DFT results

Formula & Space group & System & Method & Remark & Result \\
\hline
rutile TiO2 with 1 Ti replaced by Ge in a supercell of 8 formula units & - & coherent (001) film at 0% biaxial strain, one C2/m domain, ideal rutile axes chosen so that a ≤ b, 0 K, strain held constant & DFT (LDA) & the same calculation in r2SCAN+rVV10 missed its lab check; undoped rutile TiO2 comes out much too soft & ⟨ε_s⟩ 135; total (electronic + ionic) out-of-plane dielectric constant 152; static dielectric constant along a 127; static dielectric constant along b 127; ε_c(0) 152 \\
WSi2 (tungsten silicide) & I4/mmm & C11b phase, pure shear stress on the (001) plane in the [100] direction & DFT-r2SCAN & not checked against measurements; in r2SCAN an instability sets in before the peak & engineering shear strain at peak shear stress 24.5 % \\
ferroelectric LiNbO3 & R3c & substitutional fluorine on the oxygen site (F_O) & DFT-HSE06 & this method missed its lab check on levels & luminescence band width at room temperature for capture of a hole by the defect with charge 0 0.70 eV \\
amorphous Si40C44H60 (SiC:H, [H] = 42 at.%) & - & reaction Si-C + NH3 → Si-NH2 + H-C of one molecule with one Si-C bond, at one 1.91 Å bond picked for a low transition state and for a low product, with the attacked Si bonded to 1 H and 3 C, and the leaving C to 1 H and 3 Si at angles of 101°, 103° and 131° to the bond, in the product & r²SCAN+rVV10 & the glass is a bond-switching model & r(Si_attacked–C_leaving) 3.55 Å; Si–N_mol distance at the attacked Si 1.72 Å; internuclear distance r from the transferred H to the N of the attacking molecule 2.63 Å; distance between the leaving C and the transferred H 1.09 Å \\